Task: estimate the r2SCAN+U result for nickel ultraphosphate (space group No. 2).
Answer: ⟨q_Bader⟩(Ni) 1.50 e, ⟨q_Bader⟩(P) 3.89 e and ⟨q_Bader⟩(O) -1.55 e

Q: What does DFT-r2SCAN give for La2Ni4ZnSb3 (space group No. 115)?
A: The ⟨q_Bader⟩(La) is 1.53 e, the ⟨q_Bader⟩(Ni) is -0.43 e, the ⟨q_Bader⟩(Zn) is 0.01 e and the ⟨q_Bader⟩(Sb) is -0.45 e.

Task: estimate the r2SCAN+rVV10 result for Ba3As2S8 (space group No. 166).
Answer: ⟨q_Bader⟩(Ba) 1.55 e, ⟨q_Bader⟩(As) 1.26 e and ⟨q_Bader⟩(S) -0.90 e

Task: estimate the DFT-r2SCAN result for Zr2Ti4In3N3 (space group No. 15).
Answer: ⟨q_Bader⟩(Zr) 1.51 e, ⟨q_Bader⟩(Ti) 1.39 e, ⟨q_Bader⟩(In) -0.91 e and ⟨q_Bader⟩(N) -1.96 e

Q: What does r2SCAN+rVV10 give for LiSn3Cl7 (space group C2221)?
A: The ⟨q_Bader⟩(Li) is 0.91 e, the ⟨q_Bader⟩(Sn) is 1.34 e and the ⟨q_Bader⟩(Cl) is -0.71 e.

Q: What does DFT-r2SCAN give for Y3CuO (space group No. 63)?
A: The ⟨q_Bader⟩(Y) is 1.32 e, the ⟨q_Bader⟩(Cu) is -2.25 e and the ⟨q_Bader⟩(O) is -1.57 e.

Q: What does r2SCAN+rVV10 give for Tl3Pb2SbS6 (space group C2/m)?
A: The ⟨q_Bader⟩(Tl) is 0.59 e, the ⟨q_Bader⟩(Pb) is 1.05 e, the ⟨q_Bader⟩(Sb) is 1.67 e and the ⟨q_Bader⟩(S) is -0.93 e.

Task: estimate the DFT-r2SCAN result for V12MoRu3 (space group No. 123).
Answer: ⟨q_Bader⟩(V) 0.49 e, ⟨q_Bader⟩(Mo) -0.89 e and ⟨q_Bader⟩(Ru) -1.65 e

Task: estimate the DFT-r2SCAN result for Ca2PtAu2 (space group No. 12).
Answer: ⟨q_Bader⟩(Ca) 1.43 e, ⟨q_Bader⟩(Pt) -1.04 e and ⟨q_Bader⟩(Au) -0.91 e

Q: What does r2SCAN+rVV10 give for Sc(NH3)2Br3 (space group No. 2)?
A: The ⟨q_Bader⟩(Sc) is 1.99 e, the ⟨q_Bader⟩(N) is -1.24 e, the ⟨q_Bader⟩(H) is 0.43 e and the ⟨q_Bader⟩(Br) is -0.69 e.

Q: What does r2SCAN+rVV10 give for K3HgBr5 (space group No. 140)?
A: The ⟨q_Bader⟩(K) is 0.86 e, the ⟨q_Bader⟩(Hg) is 0.67 e and the ⟨q_Bader⟩(Br) is -0.65 e.

Q: What does r2SCAN+rVV10 give for aluminum monotelluride (space group No. 160)?
A: The ⟨q_Bader⟩(Te) is -1.34 e.

Task: estimate the DFT-r2SCAN result for Ag5As (space group Amm2).
Answer: ⟨q_Bader⟩(Ag) 0.05 e and ⟨q_Bader⟩(As) -0.23 e

Task: estimate the DFT-r2SCAN result for BaRh6B4 (space group No. 191).
Answer: ⟨q_Bader⟩(Ba) 1.29 e, ⟨q_Bader⟩(Rh) -0.20 e and ⟨q_Bader⟩(B) -0.02 e

Q: What does r2SCAN+rVV10 give for brucite magnesium hydroxide (space group No. 164)?
A: The ⟨q_Bader⟩(Mg) is 1.76 e, the ⟨q_Bader⟩(O) is -1.45 e and the ⟨q_Bader⟩(H) is 0.57 e.

Q: What does r2SCAN+U+rVV10 give for HgCrSbCl6 (space group No. 149)?
A: The ⟨q_Bader⟩(Hg) is 0.06 e, the ⟨q_Bader⟩(Cr) is 1.65 e, the ⟨q_Bader⟩(Sb) is 1.70 e and the ⟨q_Bader⟩(Cl) is -0.57 e.

Task: estimate the r2SCAN+rVV10 result for IrBr3Cl (space group Cc).
Answer: ⟨q_Bader⟩(Ir) 0.87 e, ⟨q_Bader⟩(Br) -0.17 e and ⟨q_Bader⟩(Cl) -0.36 e

Q: What does r2SCAN+rVV10 give for LaCuI (space group P-3m1)?
A: The ⟨q_Bader⟩(La) is 1.54 e, the ⟨q_Bader⟩(Cu) is -0.86 e and the ⟨q_Bader⟩(I) is -0.68 e.

Q: What does DFT-r2SCAN give for ZnBeS2 (space group No. 33)?
A: The ⟨q_Bader⟩(Zn) is 0.96 e, the ⟨q_Bader⟩(Be) is 1.68 e and the ⟨q_Bader⟩(S) is -1.32 e.

Q: What does DFT-r2SCAN give for SrPtCuGe2 (space group No. 119)?
A: The ⟨q_Bader⟩(Sr) is 1.40 e, the ⟨q_Bader⟩(Pt) is -1.03 e, the ⟨q_Bader⟩(Cu) is -0.03 e and the ⟨q_Bader⟩(Ge) is -0.17 e.

Q: What does DFT-r2SCAN give for La6ZnIn (space group No. 139)?
A: The ⟨q_Bader⟩(La) is 0.45 e, the ⟨q_Bader⟩(Zn) is -1.17 e and the ⟨q_Bader⟩(In) is -1.54 e.

Task: estimate the DFT-r2SCAN result for double perovskite Ba2ScNbO6 (space group No. 225).
Answer: ⟨q_Bader⟩(Ba) 1.58 e, ⟨q_Bader⟩(Sc) 2.10 e, ⟨q_Bader⟩(Nb) 2.84 e and ⟨q_Bader⟩(O) -1.35 e

Task: estimate the r2SCAN+rVV10 result for C12H16FNO4 (space group P-1).
Answer: ⟨q_Bader⟩(C) 0.39 e, ⟨q_Bader⟩(H) 0.12 e, ⟨q_Bader⟩(O) -1.21 e, ⟨q_Bader⟩(N) -1.15 e and ⟨q_Bader⟩(F) -0.70 e

Q: What does DFT-r2SCAN give for NbNi4Au (space group No. 216)?
A: The ⟨q_Bader⟩(Nb) is 1.46 e, the ⟨q_Bader⟩(Ni) is -0.20 e and the ⟨q_Bader⟩(Au) is -0.66 e.